Crystal, Space group, Method, Result
CsY3Zr5N9, P63mc, r2SCAN+rVV10, shear modulus 107 GPa; tensile modulus 267 GPa
Ti4SnO10, P-1, r2SCAN, volume 10.8 Å3/atom